Calculated properties

Calculations on TiO$_{2}$ (101) [P4$_{2}$/mnm] on a Pd (111) substrate with r²SCAN+rVV10 (remark: this method missed its lab check) yield a total (electronic + ionic) dielectric constant of the film's bulk phase along the interface normal of 476 and a clamped-ion bulk permittivity of the film material in the film thickness direction of 7.46.
Calculations on SiO$_{2}$ (101) [P4$_{1}$2$_{1}$2] on a hexagonal Co (0001) substrate with r²SCAN+rVV10 (remark: this method missed its lab check) yield a total (electronic + ionic) dielectric constant of the film's bulk phase along the interface normal of 4.01 and a clamped-ion bulk permittivity of the film material in the film thickness direction of 2.25.
Calculations on monoclinic HfZrO$_{4}$ (001) on a TiC (100) substrate with r²SCAN+rVV10 (remark: this method missed its lab check) yield a total (electronic + ionic) dielectric constant of the film's bulk phase along the interface normal of 19.9 and a clamped-ion bulk permittivity of the film material in the film thickness direction of 4.82.
With r²SCAN+rVV10, we obtain for MgAl$_{2}$O$_{4}$ (100) on an Ag (100) substrate (remark: this method missed its lab check) a total (electronic + ionic) dielectric constant of the film's bulk phase along the interface normal of 7.88 and a clamped-ion bulk permittivity of the film material in the film thickness direction of 2.94.
With r²SCAN+rVV10, we obtain for t-ZrO$_{2}$ (001) on a MoN (10$\bar{1}$0) substrate (remark: this method missed its lab check) a total (electronic + ionic) dielectric constant of the film's bulk phase along the interface normal of 18.1 and a clamped-ion bulk permittivity of the film material in the film thickness direction of 4.73.
With r²SCAN+rVV10, we obtain for cubic C (100) on a Rh (100) substrate (remark: this method missed its lab check) a total (electronic + ionic) dielectric constant of the film's bulk phase along the interface normal of 5.79 and a clamped-ion bulk permittivity of the film material in the film thickness direction of 5.79.
Calculations on rhombohedral LaAlO$_{3}$ (01$\bar{1}$2) on a Nb (100) substrate, which rearranged with r²SCAN+rVV10 (remark: this method missed its lab check) yield a total (electronic + ionic) dielectric constant of the film's bulk phase along the interface normal of 25.7 and a clamped-ion bulk permittivity of the film material in the film thickness direction of 4.44.
Calculations on t-ZrO$_{2}$ (101) on a Pt (111) substrate with r²SCAN+rVV10 (remark: this method missed its lab check) yield a total (electronic + ionic) dielectric constant of the film's bulk phase along the interface normal of 49.9 and a clamped-ion bulk permittivity of the film material in the film thickness direction of 5.11.